DFT results

1. AuBaH in P63/mmc, hexagonal, (11-20) facet: r²SCAN+rVV10 work function 2.4 eV
2. NaBi5Re2O16 in P-1: r²SCAN+rVV10 formation energy -1.5 eV per atom
3. ZrAsTe in Immm: r²SCAN+rVV10 formation energy -1.0 eV per atom
4. Cu2GdNaP2 in P-3m1, trigonal: r2SCAN meta-GGA (remark: the magnetic order is undecided) largest atomic moment 7.02 μB, magnetisation 0.75 T, size of the spin polarisation at Fermi level 32 %, lead of parallel spins over the best other order 1 meV per magnetic atom
5. RaHfS3 in Pm-3m: HSE06 hybrid DFT calculated band gap 1.5 eV
6. Zr12P13Se11 in Pmm2, orthorhombic: r²SCAN+rVV10 energy above competing phases 49 meV/atom, cohesive energy 5.37 eV/atom
7. CsPt2Ge in R-3m: GGA-PBE density 8.84 g/cm³, energy above competing phases -1 meV/atom, cohesive energy 4.18 eV/atom, states at Fermi level 0.47 per eV per atom
8. Bi4Si9O24 in P-6, hexagonal: r2SCAN meta-GGA density 4.80 g/cm³, energy above competing phases 19 meV/atom, cohesive energy 5.79 eV/atom
9. Ni2RbP2 in I4/mmm, tetragonal, (001) facet, spin polarization neglected: GGA-PBE surface energy 0.3 J/m²
10. Ni2YCa2 in R-3, rhombohedral: r2SCAN meta-GGA volume 24 Å³ per atom
11. Rh3BaB2 in P6/mmm, hexagonal, (10-10) facet: GGA-PBE surface energy 1.1 J/m²
12. FeMnSr2O6 in P-6m2, hexagonal: r²SCAN+U (remark: the magnetic order is undecided) magnetic moment 0.7 μB per atom
13. BeTaB in P63/mmc, hexagonal: r2SCAN meta-GGA volume 10 Å³ per atom
14. SrTh3Au2 in P4/mmm: r2SCAN meta-GGA volume 29 Å³ per atom
15. H3CO-Si(O)(O)-Si-PH2 dimer structure at ε = −1.5%: GGA-PBE strain and crowding energy 0.74 eV per dimer, ionisation energy 4.12 eV
16. alpha-ZrNI in Pmmn: vdW-DF3-opt2 volume 24 Å³ per atom
17. strontium disulfide in I4/mcm, tetragonal: r2SCAN meta-GGA electronic permittivity by r2SCAN 5.00
18. GaP–GaAs alloy (20% GaAs) doped with Hg to 10^16.5 cm⁻³, grown at 725 °C, anion share 0 and a hydrogen partial pressure of 10^−1.5 bar, with a post-growth anneal at 375 °C: VASP (PBEsol with hybrid band edges) log10 of the holes per cm³ 16.46, log10 of the compensating charge per cm³ 12.15, supersaturation 0.338 eV
19. HfPt2 in Pnma, (100) surface: r2SCAN meta-GGA surface energy 1.9 J/m²
20. HfO2: monoclinic HfO2 with 1 C, 1 F and 3 H added, and 1 O removed, structure 1c6602: our DFT code (PBEsol) energy from the start -3.70 eV
21. tantalum oxytrifluoride in Cmcm, orthorhombic: r2SCAN meta-GGA volume 13 Å³ per atom
22. ordered Sc0.25Ga0.75N in P3m1, trigonal: HSE06 hybrid DFT formation energy -0.8 eV per atom
23. IrCa2 in I4/mcm, tetragonal: GGA-PBE density 5.91 g/cm³, energy above competing phases 26 meV/atom, cohesive energy 4.01 eV/atom, states at Fermi level 0.58 per eV per atom
24. NV (charge state −1) in diamond with a C-13 isotope fraction of 1.1% under an applied strain of (−1.5, +1.5, 0)%: VASP (PBE) and PyCCE contact coupling a of ¹³C at C1 104 MHz, nuclear memories per centre 0.327, Ramsey time T2* 2.30 µs, Hahn-echo time T2 0.900 ms
25. Sc8LiK7Cl16F16 in C2, monoclinic, (10-1) facet: r2SCAN meta-GGA (remark: perhaps lowered by a distortion) surface energy 0.5 J/m²
26. Pd2BaSi in Cmcm, orthorhombic: r2SCAN meta-GGA magnetic moment 0.0 μB per atom
27. Pt2LuBa in P21/m, monoclinic: r2SCAN meta-GGA formation energy -1.1 eV per atom
28. Cu4U3Ge4 in Immm, orthorhombic: r2SCAN meta-GGA density 10.51 g/cm³, energy above competing phases -31 meV/atom, cohesive energy 4.68 eV/atom, states at Fermi level 0.45 per eV per atom
29. Rh on GaP(110): our DFT code (LDA) electron barrier 1.70 eV, log10 of the density of mid-gap states 14.55 per eV and cm², work of separation 5.91 J/m²
30. Tl4CdPt3Cs2 in R-3m, rhombohedral: r2SCAN meta-GGA formation energy -0.3 eV per atom
31. europium monoxide in Fm-3m, cubic: HSE06 hybrid DFT calculated band gap 0.2 eV; vs expt.: optical gap = 1.11 eV (298 K, optical absorption)
32. LaN2 in I4/mcm, tetragonal: GGA-PBE volume 14 Å³ per atom